Computed values

[harmonic transition-state theory on rev-vdW-DF2] reaction HMe-amd* → Me-amd* + H* on Si-terminated MnP-type RhSi(011) (axes b < a < c), HMe-amd: N,N'-dimethylacetamidine, Me-amd: N,N'-dimethylacetamidinate (remark: this method missed its lab check on barriers): decadic logarithm of the forward rate coefficient in s⁻¹ at 200 °C = 6.4, decadic logarithm of the forward rate coefficient in s⁻¹ at 300 °C = 7.4, decadic logarithm of the forward rate coefficient in s⁻¹ at 400 °C = 8.1, base-10 logarithm of the per-site reverse rate constant in s⁻¹ at 300 °C and unit coverages = 6.4, log₁₀ of the surface reaction probability per collision from the gas phase at 300 °C = 0.0
[rev-vdW-DF2] decomposition of surface-bound SiI2OCH(CH3)2 to surface-bound CH3CH(CH3)O and SiI2 on silicon-terminated C54-TiSi2(111): TS O···Si distance (bond cleavage) = 3.35 Å, imaginary frequency of the transition state (magnitude, rigid slab) = 75 1/cm, q_Bader(ads) at the TS = -1.07 e, ZPE(TS) − ZPE(reactant state) = -0.02 eV
[HSE06 on r2SCAN geometries] Pb-doped SnO2 (P42/mnm, 6.25% of Sn sites substituted, 1.7×10²¹ cm⁻³), neutral dopants in a periodic supercell, undoped r2SCAN lattice parameters, without SOC (remark: this method missed its lab check): calculated bandgap shift upon doping, measured between the host-like band edges = -0.156 eV
[LAK ΔSCF on r2SCAN geometries] In-Ga-O in the amorphous phase (In:Ga at. ratio 1:5), In atom (with a share of the trapped electrons; neighbours O at 2.14, 2.26, 2.36 and 2.56 Å; nearest metal Ga at 2.58 Å; 4.13 Å from the defect) at interstitial H (charge -1; as a hydroxyl; nearest metals Ga at 2.6 Å, Ga at 2.6 Å, Ga at 2.7 Å, Ga at 2.8 Å and Ga at 2.8 Å) (remark: not checked against measurements; a learned potential made the glass; metals trap two of the electrons, and in HSE06 such forms are almost never as stable as charge +1; includes a lasting rearrangement of the glass; without the cell's charged background, about 0.2 eV higher per unit of positive charge): XPS chemical shift ΔEb of the In 3d level relative to its mean in the defect-free film = -0.17 eV
[CCSD(T)//ωB97X-D3(BJ)] the gas-phase silylation SiH(CH3)3 + Si2H6 → CH3Si(CH3)2SiH3 + SiH4 (remark: not checked against measurements): 298 K reaction enthalpy = 2.6 kJ/mol
[CCSD(T)//ωB97X-D3(BJ)] gas-phase dissociative ionization e⁻ + SiH2Et → SiH2 + C2H5⁺ + 2 e⁻ (remark: not checked against measurements): thermochemical onset at 0 K = 10.66 eV
[r2SCAN + SOC + Boltzmann transport with a constant mean free path] Lu3Ru (Pnma), r2SCAN-optimized geometry with lattice parameters c < a < b (remark: the same calculation in r2SCAN missed its lab check): apparent charge-carrier density from the modulus of the mean Hall constant at 295 K = 0.626 ×10²² cm⁻³, Hall mobility μH at 295 K per nanometer of mean free path = 2.39 cm² V⁻¹ s⁻¹
[B2GP-PLYP-D3(BJ)//ωB97X-D3(BJ)] gaseous RhCp(OH2), name: aqua(cyclopentadienyl)rhodium (remark: not checked against measurements; spin-contaminated): VIE = 6.12 eV